At the r²SCAN+rVV10 level, ScGe₂SbS₅ (space group #156) shows a mean atomic volume of 21.2 Å^3/atom. According to GFN1-xTB (tight binding), Si₉C (space group #8) has a mean atomic volume of 19.4 Å^3/atom.